- reaction chd* → cyclo[CH2CHCHCHCHCH]* + H* on Si/Ti-terminated C54-TiSi2(131) (axes a < b < c), chd: 1,3-cyclohexadiene: rev-vdW-DF2 (remark: not checked against measurements) energy of reaction with all species adsorbed separately 0.09 eV